## scission of chemisorbed NO into adsorbed N and O on C54-TiSi2(111) terminated by Si
optB88-vdW//rev-vdW-DF2 results
remark: not checked against measurements
reaction energy (each species adsorbed separately): -3.11 eV

## amorphous In-Zn-O with In:Zn = 2:1, Zn atom (bonded to 4 O; 3.87 Å from the defect) at an O vacancy (charge 0; the missing O was bonded to 2 In and 2 Zn; nearest metals In at 1.7 Å, Zn at 2.2 Å, In at 2.4 Å, Zn at 2.6 Å and Zn at 3.3 Å)
r²SCAN results
remark: such values missed their lab check; a learned potential made the glass
quadrupole coupling C_Q of ⁶⁷Zn: 21.9 MHz
field-gradient asymmetry η: 0.89

## Pca2_1 HfO2:Al with 6.25% Al on the cation sublattice and 1.56% compensating plus 3.12% uncompensated V_O on the O sublattice, relaxed lattice parameters and positions (zero stress), one Hf30Al2O61 SQS, no configurational averaging
r2SCAN+rVV10 results
effective coordination number of Al: 5.1
mean bond length of Al: 1.895 Å
effective coordination number of Hf: 6.4
mean bond length of Hf: 2.124 Å
effective coordination number of O: 3.3
mean bond length of O: 2.105 Å

## beta-Si3N4 in P63/m, Al on Si's site next to interstitial O, in its lowest form at each charge
HSE results
remark: the supercell may bias an open shell's anisotropy; not checked against measurements
slope of the formation energy with tensile biaxial strain in the (001) plane (charge +1, Fermi level at the valence band top): -232 meV/%
slope of the formation energy with tensile strain under uniaxial stress along [100] (charge +1, Fermi level at the valence band top, minimum over orientations): -69 meV/%
slope of the formation energy with tensile strain under uniaxial stress along [100] (charge +1, Fermi level at the valence band top, maximum over orientations): -66 meV/%

## aqueous half-reaction [RuO4]⁻ + H2O + e⁻ ⇌ [RuO3(OH)2]²⁻
PBE0-D3(BJ)/SMD//B3LYP-D4 with no outer waters and a literature proton hydration energy results
remark: the same calculation in ωB97M-V/SMD missed its lab check; the method's mean absolute error on like measurements is 0.38 V
standard reduction potential vs SHE: 0.24 V

## amorphous InGaZnO_x (In/Ga/Zn molar ratio 1/2/1), In atom (bonded to 6 O; 3.63 Å from the defect) at an O vacancy holding one H (charge -1; as H on metal; the missing O was bonded to 3 Ga; nearest metals Ga at 1.4 Å, Zn at 2.0 Å, Ga at 2.3 Å, Zn at 3.0 Å and Ga at 3.2 Å)
r²SCAN results
remark: not checked against measurements; a learned potential made the glass; metals trap two of the electrons, and in HSE06 such forms are almost never as stable as charge +1; without the cell's charged background, about 0.2 eV higher per unit of positive charge; with the core hole its sign may differ
initial-state In 1s binding-energy shift (relative to its element's mean in the defect-free film): 0.19 eV
initial-state In 1s binding-energy shift (relative to the same atom without the defect): 0.07 eV

## D0a MoNi3, cell chosen so that a < b
TASK results
remark: not checked against measurements
ballistic conductance per area (across the (001) plane): 0.391 ×10¹⁵ S/m²
ballistic conductance per area (across the (100) plane): 0.466 ×10¹⁵ S/m²
ballistic conductance per area (across the (010) plane): 1.21 ×10¹⁵ S/m²
ballistic conductance per area (across the (110) plane): 0.834 ×10¹⁵ S/m²
ballistic conductance per area (across the (101) plane): 0.456 ×10¹⁵ S/m²
ballistic conductance per area (across the (011) plane): 0.837 ×10¹⁵ S/m²

## Si, Li at an interstitial site (Li_i), at the energy minimum of the migration path
r²SCAN results
remark: this method missed its lab check
relaxation volume (charge +1, Fermi level at the valence band top): 6.4 Å³
relaxation volume (charge +1, Fermi level at the conduction band bottom): 3.6 Å³

## α-cristobalite SiO2(101) with 4.9 single silanols per nm², surface O atom (bonded to Si, and to Mo of the adsorbate; 0.3 Å below the adsorbate-free surface's top heavy atom) beside the adsorbed product of the step O-MoCl4* + iPrOH → O-MoCl3(OiPr)* + HCl (earlier: MoCl5 binds at O-H and loses Cl as HCl), coverage 0.61 per nm²
r2SCAN on r2SCAN+rVV10 geometries results
remark: the product may have lower forms
Bader charge of O (ground state): -1.31 e
Bader charge of O (with the core hole, counting its charge): -0.81 e

## the gas-phase reaction RhCp(chd) + H2 → RhH(chd) + CpH, chd: 1,3-cyclohexadiene
transition-state theory on r2SCAN-D4//PBE0-D3(BJ) results
remark: not checked against measurements; the saddle lies below the separated products; oxidative addition wasn't searched
log10 of the rate per molecule in s⁻¹ under 100 Pa of the co-reactant (200 °C): -16.0
log10 of the rate per molecule in s⁻¹ under 100 Pa of the co-reactant (300 °C): -11.4
log10 of the rate per molecule in s⁻¹ under 100 Pa of the co-reactant (400 °C): -8.2

## wurtzite Zn0.67Mg0.33O(0001) film sandwiched between two Ir(111) electrodes under short-circuit boundary conditions, 8 cation layers thick, ordered alloy with minority cations in zigzag chains, fcc Ir strained to match the film, abrupt interfaces, single domain
HSE06 band edges on the r2SCAN+rVV10 line-up results
remark: this method missed its lab check; a band edge is near the Fermi level in r2SCAN+rVV10, so carriers may spill into the film
electron barrier (interface that the polarization points away from): 0.46 eV
electron barrier (interface that the polarization points toward): 1.38 eV
hole barrier (interface that the polarization points away from): 2.99 eV
hole barrier (interface that the polarization points toward): 2.06 eV

## 4H-SiC in No. 186, O at an interstitial site (O_i), 4H, q = -2
HSE results
on-site force constant of O (softest direction): 23.5 eV/Å²
on-site force constant of O (intermediate direction): 23.5 eV/Å²
on-site force constant of O (stiffest direction): 26.9 eV/Å²

## an extra Cu atom in amorphous Si4O5N2, Fermi level at mid-gap
PBEsol on r2SCAN geometries results
remark: not checked against measurements; a learned potential made the glass
most stable charge state: 1 e

## neutral loss of NH3 on electron ionization of gaseous InCl3(NH3) (products: InCl3⁺ + NH3 + 2 e⁻)
CCSD(T)//ωB97X-D3(BJ) results
remark: not checked against measurements
thermochemical threshold energy at 0 K: 12.35 eV

## wurtzite Al0.75Sc0.25N with La on 16.7% of the cation sites, (0001) film at +3% biaxial strain, one quasi-random Al28Sc12La8N48 cell, single domain
GGA-PBEsol results
remark: the same calculation in r2SCAN+rVV10 missed its lab check
piezoelectric constant d33,f of a clamped film (along its normal): 19.89 pm/V

## gaseous SbMe2(NHMe)⁺, doublet, cation of: dimethyl(methylamido)antimony
ωB97X-D3(BJ) results
Hirshfeld charge on the Sb atom: 0.62 e
Hirshfeld charge on each methyl ligand: 0.08 e
Hirshfeld charge on the methylamido ligand: 0.20 e
Hirshfeld spin population on the Sb atom: 0.38
Hirshfeld spin population on each methyl ligand: 0.1
Hirshfeld spin population on the methylamido ligand: 0.43

## hydroxylated α-Al2O3(0001), with 15.3 bridging OH per nm², band of the O-H stretch of OH bonded to two Al (one mode per cell) at the reacting site after the step O-H* + O-MoF5* → (O)2MoF4* + HF (earlier: MoF6 binds at O-H and loses F as HF), 1.4 nm² cell
GGA-PBEsol results
remark: such values missed their lab check in r2SCAN+rVV10; the product may have lower forms
harmonic wavenumber: 3714 cm-1

## RhCl(PF3)2* decomposition to RhCl(PF3)* + PF3* on an Si-terminated MnP-type RhSi(011) slab with axes labelled so that b < a < c
harmonic transition-state theory on r2SCAN+rVV10//rev-vdW-DF2 results
remark: the same calculation in rev-vdW-DF2 missed its lab check on barriers; it probably has a faster way to split
log10 of the forward rate constant in s⁻¹ (200 °C): 3.2
log10 of the forward rate constant in s⁻¹ (300 °C): 4.8
log10 of the forward rate constant in s⁻¹ (400 °C): 5.9
log10 of the backward rate constant in s⁻¹ (300 °C, per site at unit coverages): 6.9
log10 of the reaction probability per collision from the gas (300 °C): 0.0

## gas-phase reaction HfCp2Cl2 + HOSiH2OSiH2OH → Hf(OSiH2OSiH2OH)CpCl2 + CpH, path: direct proton transfer from the second OH; second reactant: a molecular model of a pair of neighbouring silanols; surface modeled: silica
transition-state theory with Eckart tunneling on PBE0-D3(BJ)//ωB97X-D3(BJ) results
remark: not checked against measurements; part of the path wasn't followed, so the barrier may be higher; a far lower saddle may exist
log10 of the rate constant in cm³ molecule⁻¹ s⁻¹ (100 °C, high-pressure limit): -21.2
log10 of the rate constant in cm³ molecule⁻¹ s⁻¹ (200 °C, high-pressure limit): -20.5
log10 of the rate constant in cm³ molecule⁻¹ s⁻¹ (300 °C, high-pressure limit): -20.0
log10 of the rate constant in cm³ molecule⁻¹ s⁻¹ (400 °C, high-pressure limit): -19.6

## H loss from cyclo[CCH2CH2CHCHCH2CHCH]* to the surface, giving cyclo[CCCH2CH2CHCHCH2CH]* + H*, on Rh(211)
harmonic transition-state theory on RPBE//rev-vdW-DF2 results
log10 of the forward rate constant in s⁻¹ (200 °C): 5.5
log10 of the forward rate constant in s⁻¹ (300 °C): 6.9
log10 of the forward rate constant in s⁻¹ (400 °C): 7.9
log10 of the backward rate constant in s⁻¹ (300 °C, per site at unit coverages): 6.2

## aqueous conversion of [Zn(C4H5NO4)(H2O)3] (octahedral, singlet, ligand bound by 1 amine N and 2 carboxyl O) to [Zn(C4H5NO4)(H2O)4] (octahedral, singlet, ligand bound by 1 amine N and 1 carboxyl O), balanced by liquid water; ligand, in any protonation state: L-aspartate
PBE0-D3(BJ)/SMD//B3LYP-D4 with no outer waters results
remark: not checked against measurements
standard Gibbs energy change at 25 °C: 17.0 kJ/mol

## wurtzite-phase Al0.67Sc0.33N (0001) layer between two grounded B-terminated TiB2 (0001) contacts, 8 cation monolayers, alloy ordered with zigzag chains of the minor cation, misfit taken up by straining the AlB2-type TiB2, atomically abrupt interfaces, no domain walls
r2SCAN+rVV10 results
remark: not checked against measurements; the electrode is strained by up to 6.8%; an electrode reconstructed
out-of-plane polarization in the film's middle as a share of the bulk's: 108 %

## O vacancy near the interface of amorphous Al2O3 on bixbyite In2O3(001), 7.3 Å into the bixbyite In2O3 from interface 1, at a site bonded to 4 In
r²SCAN results
remark: one site in one model; shallow levels aren't counted
stable charge across the gap of bixbyite In2O3: 2 e

## gas-phase ion-pair formation e⁻ + ZrF4(py) → ZrF4⁻ + pyridine⁺ + e⁻, py: pyridine
B2GP-PLYP-D3(BJ)//ωB97X-D3(BJ) results
remark: not checked against measurements
thermochemical threshold energy at 0 K: 9.71 eV

## polar orthorhombic (Pca21) HfO2 with Sr on 3.12% of the cation sites and compensating vacancies on 1.56% of the O sites, clamped to the polar phase's (111) plane at -1% biaxial strain, in its own lowest orientation, one quasi-random Hf31SrO63 cell
GGA-PBEsol results
remark: not checked against measurements
energy relative to the polar Pca21 film: 0.0 meV per formula unit

## MoBr* dissociation into Mo* and Br* on O-precovered, Si-terminated tetragonal MoSi2(112) (12.1 O/nm²), A = 1.24 nm²
optB88-vdW//rev-vdW-DF2 results
remark: this method puts whole depositions too far uphill; the surface itself rearranges; the layer rearranges into a higher form than its reference, and a lower one may exist; an adsorbed atom has sunk below the surface; the layer has a lower arrangement that the search missed; may include a further rebuilding of the surface
reaction energy (each species adsorbed separately): -0.23 eV

## reaction NbOF3(g) + e⁻ → NbOF2(g) + F⁻(g)
PBE0-D3(BJ)//ωB97X-D3(BJ) results
remark: not checked against measurements
thermochemical threshold energy at 0 K: 2.89 eV

## Si3N4 on the polar faces of GaN, Si atom (bonded to 3 N at 1.68 to 1.73 Å and 1 Si at 2.30 Å; 2.0 Å from the defect's centre; 5.1 Å into the amorphous Si3N4 from the interface at the N face (000-1) of GaN) at an N vacancy (charge 0; spin moment 1 μB; 5.1 Å into the amorphous Si3N4 from the interface at the Ga face (0001) of GaN) in a stack
PBEsol ΔSCF on HSE06 geometries results
remark: atoms' shifts narrowly missed their lab check; one small model of the interface; the mean of any spin-split line; includes a wider rearrangement of the stack; atoms move off their sites; the frozen core made Si's shifts 12% too large in test molecules
core-level Si 2p binding-energy shift (relative to the mean line inside the amorphous Si3N4 without the defect): -0.78 eV

## reaction [Cu(C2H4NO2)(H2O)] + C2H4NO2⁻ ⇌ [Cu(C2H4NO2)2]⁻ + H2O in aqueous solution, ligand, in any protonation state: glycinate
DLPNO-CCSD(T)/CBS//B3LYP-D4 plus ωB97M-V/SMD solvation with no outer waters results
remark: the same calculation in ωB97M-V/SMD missed its lab check; the method's mean absolute error on like measurements is 9.5 log units
log10 of the binding constant at 25 °C: 7.4

## dissociative attachment of an electron to an isolated GeCl4(py) molecule to give GeCl3(py) and an atomic chlorine anion, py: pyridine
ωB97M-V//ωB97X-D3(BJ) results
remark: not checked against measurements
thermochemical threshold energy at 0 K: -0.27 eV

## bare (10-10) surface of GaN, ordered monolayer of the thiol C8H18S (R-SH → RS* + H*, R = octyl, H* on a surface anion), 4.06 molecules per square nanometre, with 2 in the computational cell
rev-vdW-DF2 results
remark: this kind of calculation missed its lab check
monolayer thickness (from the uncoated surface's top atom to the molecules', not counting H): 9.2 Å

## gas-phase reaction Ni(MeCp)2 + H2O → Ni(MeCp)(OH) + MeCpH
r2SCAN-D4//PBE0-D3(BJ) results
remark: not checked against measurements
reaction enthalpy at 298 K: 97.5 kJ/mol